Calculated properties

[r2SCAN meta-GGA] lithium iron(III) oxide [Fd-3m]: V/N = 9.1 A^3/atom
[r2SCAN+rVV10] O2RbSb [C2/c]: crystal density = 4.92 g/cc, crystal binding energy relative to isolated atoms = 4.01 eV atom⁻¹
[r2SCAN meta-GGA] B4IrLu [Cmmm]: calculated VBM–CBM gap = 0.00 eV
[r2SCAN meta-GGA] MoNbTi [Pmn21]: formation energy from the elements = -0.06 eV atom⁻¹
[r2SCAN meta-GGA] IrLa4LuPb2 [I4/mcm]: largest atom-resolved magnetic moment = 0.22 μB, magnetization = 0.01 T, abs((N_↑ − N_↓)/(N_↑ + N_↓)) at EF = 58 %, FM stabilisation energy against the most favourable competing order = 29 meV per magnetic atom
[r2SCAN+rVV10] GeH3AsO6 [Pc]: crystal density = 4.82 g/cc, energy above the convex hull of competing phases = 70 meV atom⁻¹, crystal binding energy relative to isolated atoms = 4.14 eV atom⁻¹
[r2SCAN meta-GGA] Co7Nb2 [Fmmm]: formation energy from the elements = -0.05 eV atom⁻¹
[r2SCAN meta-GGA] C3Mn2Y2 [C2/m]: magnetization M = 0.00 μB/atom
[r2SCAN meta-GGA] Al3Eu [Pm-3m]: bulk elastic modulus = 64 GPa
[r2SCAN meta-GGA] B4CuScTi2 [Pmm2]: magnetization M = 0.00 μB/atom
[DFT (PBE)] CuEr2Ge4O12 [P-1]: crystal density = 5.69 g/cc, energy above the convex hull of competing phases = 8 meV atom⁻¹
[DFT (PBE)] B2CsF8Tl [I-4m2]: V/N = 17.6 A^3/atom
[r2SCAN meta-GGA] Co3Se2Te [Pmmn], treated as non-magnetic: V/N = 19.5 A^3/atom
[rev-vdW-DF2] Tl2TaNb2S6 [R32]: formation energy from the elements = -1.06 eV atom⁻¹
[r2SCAN meta-GGA] Hg2ZrOF6 [Fd-3m]: magnetization M = 0.00 μB/atom
[r2SCAN meta-GGA] Ge3Ni2Y [I4/mmm]: magnetization M = 0.00 μB/atom